First-principles data

[hybrid DFT (HSE06)] OsGdSr2O6 (space group C2/m): calculated VBM–CBM gap = 2.16 eV
[DFT (r2SCAN)] HfZrAuN (space group Cmcm): calculated VBM–CBM gap = 0.00 eV